Computed values

[r2SCAN meta-GGA] amorphous GaZnO_x (Ga/Zn = 5/1), O atom (bonded to 2 Ga and 1 Zn; 2.22 Å from the defect) at an O vacancy holding two H (charge 0; as two H on metals; the missing O was bonded to 3 Ga; nearest metals Ga at 1.7 Å, Ga at 1.9 Å, Ga at 2.1 Å, Zn at 2.9 Å and Ga at 3.0 Å) (remark: not checked against measurements; a learned potential made the glass; with the core hole its sign may differ): O 1s binding energy shift in the initial-state approximation, relative to the O mean in the pristine film = -0.34 eV, O 1s binding energy shift in the initial-state approximation, relative to the same atom without the defect = -0.07 eV
[r2SCAN meta-GGA] amorphous In-Zn oxide (In:Zn = 1:5), O atom (bonded to 4 Zn; 3.22 Å from the defect) at interstitial H (charge -1; as H on metal; nearest metals In at 1.8 Å, Zn at 2.7 Å, In at 2.8 Å, Zn at 2.9 Å and Zn at 2.9 Å) (remark: not checked against measurements; a learned potential made the glass; usually not the lowest form at this charge; includes a lasting rearrangement of the glass; without the cell's charged background, about 0.2 eV higher per unit of positive charge; with the core hole its sign may differ): O 1s binding energy shift in the initial-state approximation, relative to the O mean in the pristine film = 0.06 eV, O 1s binding energy shift in the initial-state approximation, relative to the same atom without the defect = -0.06 eV
[r2SCAN meta-GGA] amorphous InGaO_x (In/Ga = 3/1), O atom (bonded to 4 In; 3.21 Å from the defect) at an O vacancy holding two H (charge +2; as one H on metal and a hydroxyl; the missing O was bonded to 4 In; nearest metals In at 2.2 Å, In at 2.2 Å, In at 2.2 Å, In at 2.7 Å and In at 3.8 Å) (remark: not checked against measurements; a learned potential made the glass; without the cell's charged background, about 0.2 eV higher per unit of positive charge; with the core hole its sign may differ): O 1s binding energy shift in the initial-state approximation, relative to the O mean in the pristine film = 0.04 eV, O 1s binding energy shift in the initial-state approximation, relative to the same atom without the defect = 0.12 eV
[r2SCAN meta-GGA] amorphous In-Ga-Zn oxide (In:Ga:Zn = 2:3:1), O atom (bonded to 1 In and 2 Ga; 3.45 Å from the defect) at an O vacancy (charge +2; the missing O was bonded to 1 In and 2 Ga; nearest metals Ga at 2.0 Å, In at 2.0 Å, Ga at 3.0 Å, Ga at 3.1 Å and Ga at 3.5 Å) (remark: not checked against measurements; a learned potential made the glass; without the cell's charged background, about 0.2 eV higher per unit of positive charge; with the core hole its sign may differ): O 1s binding energy shift in the initial-state approximation, relative to the O mean in the pristine film = 0.06 eV, O 1s binding energy shift in the initial-state approximation, relative to the same atom without the defect = 0.20 eV
[r2SCAN meta-GGA] a-InGaZnO (In:Ga:Zn = 4:2:3), O atom (bonded to 2 In and 1 Zn; 2.08 Å from the defect) at interstitial H (charge +1; as a hydroxyl; nearest metals In at 2.6 Å, In at 2.7 Å, In at 2.8 Å, In at 2.9 Å and Ga at 3.1 Å) (remark: not checked against measurements; a learned potential made the glass; without the cell's charged background, about 0.2 eV higher per unit of positive charge; with the core hole its sign may differ): O 1s binding energy shift in the initial-state approximation, relative to the O mean in the pristine film = 0.14 eV, O 1s binding energy shift in the initial-state approximation, relative to the same atom without the defect = 0.46 eV
[r2SCAN meta-GGA] amorphous InZnO_x (In/Zn = 1/3), O atom (bonded to 3 In and 1 Zn; 3.08 Å from the defect) at interstitial H (charge +1; as a hydroxyl; nearest metals Zn at 2.4 Å, Zn at 2.5 Å, In at 2.6 Å, In at 2.9 Å and Zn at 2.9 Å) (remark: not checked against measurements; a learned potential made the glass; includes a lasting rearrangement of the glass; without the cell's charged background, about 0.2 eV higher per unit of positive charge; with the core hole its sign may differ): O 1s binding energy shift in the initial-state approximation, relative to the O mean in the pristine film = -0.27 eV, O 1s binding energy shift in the initial-state approximation, relative to the same atom without the defect = -0.29 eV
[r2SCAN meta-GGA] amorphous InZnO_x (In/Zn = 5/1), O atom (bonded to 3 In; 3.60 Å from the defect) at an O vacancy (charge +2; the missing O was bonded to 4 In; nearest metals In at 2.3 Å, In at 2.7 Å, In at 2.7 Å, In at 2.9 Å and In at 3.5 Å) (remark: not checked against measurements; a learned potential made the glass; includes a lasting rearrangement of the glass; without the cell's charged background, about 0.2 eV higher per unit of positive charge; with the core hole its sign may differ): O 1s binding energy shift in the initial-state approximation, relative to the O mean in the pristine film = -0.27 eV, O 1s binding energy shift in the initial-state approximation, relative to the same atom without the defect = -0.05 eV
[r2SCAN meta-GGA] amorphous GaZnO_x (Ga/Zn = 2/1), O atom (bonded to 1 Ga and 2 Zn; 2.50 Å from the defect) at an O vacancy holding two H (charge 0; as two H on metals; the missing O was bonded to 2 Ga and 2 Zn; nearest metals Ga at 2.2 Å, Ga at 2.4 Å, Zn at 2.5 Å, Zn at 2.6 Å and Ga at 3.6 Å) (remark: not checked against measurements; a learned potential made the glass; with the core hole its sign may differ): O 1s binding energy shift in the initial-state approximation, relative to the O mean in the pristine film = -0.69 eV, O 1s binding energy shift in the initial-state approximation, relative to the same atom without the defect = -0.39 eV
[r2SCAN meta-GGA] a-InGaZnO (In:Ga:Zn = 2:1:2), O atom (neighbours Zn at 2.01 Å (which has 4 O), In at 2.03 Å (4 O), In at 2.10 Å (5 O)), defect-free, quenched sample 6 (remark: not checked against measurements; a learned potential made the glass): O 1s binding energy shift in the initial-state approximation, relative to the O mean in the pristine film = -0.35 eV
[r2SCAN meta-GGA] amorphous In-Ga-Zn oxide (In:Ga:Zn = 1:3:6), O atom (bonded to 2 Ga and 1 Zn; 2.96 Å from the defect) at an O vacancy with one H 3.7 Å away (charge -1; as H on metal; the missing O was bonded to 1 Ga and 3 Zn; the metals nearest to the vacant site are Ga at 1.3 Å, Ga at 1.7 Å, Zn at 2.3 Å, Zn at 3.3 Å and Zn at 3.4 Å) (remark: not checked against measurements; a learned potential made the glass; metals trap two of the electrons, and in HSE06 such forms are almost never as stable as charge +1; without the cell's charged background, about 0.2 eV higher per unit of positive charge; with the core hole its sign may differ): O 1s binding energy shift in the initial-state approximation, relative to the O mean in the pristine film = -0.39 eV, O 1s binding energy shift in the initial-state approximation, relative to the same atom without the defect = -0.30 eV
[r2SCAN meta-GGA] amorphous InGaO_x (In/Ga = 2/1), O atom (bonded to 2 In and 1 Ga; 3.02 Å from the defect) at an O vacancy (charge 0; the missing O was bonded to 2 In and 2 Ga; nearest metals In at 1.7 Å, Ga at 1.7 Å, In at 2.1 Å, Ga at 2.9 Å and Ga at 3.6 Å) (remark: not checked against measurements; a learned potential made the glass; includes a lasting rearrangement of the glass; with the core hole its sign may differ): O 1s binding energy shift in the initial-state approximation, relative to the O mean in the pristine film = -0.29 eV, O 1s binding energy shift in the initial-state approximation, relative to the same atom without the defect = -0.10 eV
[r2SCAN meta-GGA] a-InGaZnO (In:Ga:Zn = 1:2:1), O atom (bonded to 3 Ga; 3.68 Å from the defect) at interstitial H (charge +1; as a hydroxyl; nearest metals Ga at 2.3 Å, In at 2.6 Å, Ga at 2.8 Å, Ga at 2.8 Å and Ga at 2.9 Å) (remark: not checked against measurements; a learned potential made the glass; without the cell's charged background, about 0.2 eV higher per unit of positive charge; with the core hole its sign may differ): O 1s binding energy shift in the initial-state approximation, relative to the O mean in the pristine film = 0.34 eV, O 1s binding energy shift in the initial-state approximation, relative to the same atom without the defect = 0.02 eV
[r2SCAN meta-GGA] amorphous GaZnO_x (Ga/Zn = 1/1), O atom (bonded to 1 Ga and 3 Zn; 3.98 Å from the defect) at an O vacancy (charge 0; the missing O was bonded to 1 Ga and 2 Zn; nearest metals Ga at 1.5 Å, Zn at 1.8 Å, Zn at 2.1 Å, Ga at 2.8 Å and Ga at 3.3 Å) (remark: not checked against measurements; a learned potential made the glass; with the core hole its sign may differ): O 1s binding energy shift in the initial-state approximation, relative to the O mean in the pristine film = -0.12 eV, O 1s binding energy shift in the initial-state approximation, relative to the same atom without the defect = -0.04 eV
[r2SCAN meta-GGA] amorphous InZnO_x (In/Zn = 2/1), O atom (neighbours Zn at 1.92 Å (which has 5 O), Zn at 1.94 Å (4 O), In at 2.15 Å (4 O); 3.05 Å from the defect) at an O vacancy holding one H (charge +1; as H on metal; the missing O was bonded to 3 In; nearest metals In at 1.7 Å, In at 2.0 Å, In at 3.3 Å, Zn at 3.5 Å and In at 3.6 Å) (remark: not checked against measurements; a learned potential made the glass; includes a lasting rearrangement of the glass; without the cell's charged background, about 0.2 eV higher per unit of positive charge; with the core hole its sign may differ): O 1s binding energy shift in the initial-state approximation, relative to the O mean in the pristine film = -0.44 eV, O 1s binding energy shift in the initial-state approximation, relative to the same atom without the defect = -0.56 eV
[r2SCAN meta-GGA] a-InGaZnO (In:Ga:Zn = 2:1:3), O atom (bonded to 2 Ga and 1 Zn; 3.89 Å from the defect) at an O vacancy with two H 3.6 and 3.9 Å away (charge +2; as one H on metal and a hydroxyl; the missing O was bonded to 1 In and 3 Zn; the metals nearest to the vacant site are Zn at 1.7 Å, Zn at 2.2 Å, Zn at 2.2 Å, In at 2.5 Å and Zn at 3.0 Å) (remark: not checked against measurements; a learned potential made the glass; without the cell's charged background, about 0.2 eV higher per unit of positive charge; with the core hole its sign may differ): O 1s binding energy shift in the initial-state approximation, relative to the O mean in the pristine film = 0.21 eV, O 1s binding energy shift in the initial-state approximation, relative to the same atom without the defect = 0.15 eV
[r2SCAN meta-GGA] amorphous InGaO_x (In/Ga = 1/1), O atom (bonded to 2 In and 1 Ga; 3.37 Å from the defect) at an O vacancy holding one H (charge -1; as H on metal; the missing O was bonded to 2 In and 1 Ga; nearest metals Ga at 1.5 Å, In at 1.8 Å, In at 2.3 Å, Ga at 3.0 Å and Ga at 3.3 Å) (remark: not checked against measurements; a learned potential made the glass; it may ionize in a larger cell; metals trap two of the electrons, and in HSE06 such forms are almost never as stable as charge +1; without the cell's charged background, about 0.2 eV higher per unit of positive charge; with the core hole its sign may differ): O 1s binding energy shift in the initial-state approximation, relative to the O mean in the pristine film = -0.52 eV, O 1s binding energy shift in the initial-state approximation, relative to the same atom without the defect = -0.22 eV